Computed values

Within WC, W2Ba3O9 (R-3m) (remark: doubtful: it includes the strain energy of another functional's geometry) is found to have a formation energy of -2.74 eV/atom.

Within HISS, C14H14N4S4 (P-1) is found to have a calculated smallest direct gap of 1.014 eV.